Calculated properties

Q: What does PBEsol give for the (110) surface of NiH [Fm-3m] (6.5 Å film)?
A: The surface energy is 2.01 J/m2.

Task: estimate the MACE-MPA-0 (machine-learned potential) result for the (110) intermetallic Co2PdNi2 surface [I4mm] (7.1-Å-thick slab).
Answer: surface energy 1.99 J/m2

Q: What does r²SCAN give for the (001) surface of fcc Yb [Fm-3m] (16.1 Å film)?
A: The surface energy is 0.50 J/m2.

Task: estimate the PBE result for the (010) intermetallic CuSn4 surface [Ccce] (6.0-Å-thick slab).
Answer: surface energy 0.30 J/m2

Q: What does rev-vdW-DF2 give for the (110) surface of WMoSi4 [Cmme] (7.9 Å film) (remark: doubtful: it includes the strain energy of another functional's geometry)?
A: The surface energy is 2.66 J/m2.

Task: estimate the WC result for the (10-10) hcp Ir surface (7.1-Å-thick slab) (remark: doubtful: it includes the strain energy of another functional's geometry).
Answer: surface energy 2.59 J/m2

Q: What does PET-OMat-S (machine-learned potential) give for the (001) surface of TiB [Pnma] (4.5 Å film)?
A: The surface energy is 2.77 J/m2.

Task: estimate the r²SCAN result for the (010) intermetallic TaW3Ag surface [Cm] (4.6-Å-thick slab) (remark: doubtful: it includes the strain energy of another functional's geometry).
Answer: surface energy 2.51 J/m2

Q: What does RPBE give for the (11-20) surface of lithium gold aluminum arsenide (Li2AuAlAs2) [R3m] (4.3-Å-thick slab) (remark: doubtful: it includes the strain energy of another functional's geometry)?
A: The surface energy is 0.21 J/m2.

Task: estimate the revPBE result for the (001) surface of aluminum scandium nitride (AlSc2N3) [Immm] (9.2-Å-thick slab) (remark: doubtful: it includes the strain energy of another functional's geometry).
Answer: surface energy 2.50 J/m2

Q: What does PBEsol give for the (010) surface of indium gallium aluminum nitride (InGaAl2N4) [Cm] (4.8-Å-thick slab)?
A: The surface energy is 1.95 J/m2.

Task: estimate the rVV10 result for the (110) surface of stishovite (SiO2) [P42/mnm] (8.9-Å-thick slab) (remark: doubtful: it includes the strain energy of another functional's geometry).
Answer: surface energy 1.54 J/m2
When SiO2 (phase not stated) is measured, the mean surface energy is 0.307 J/m² (silica).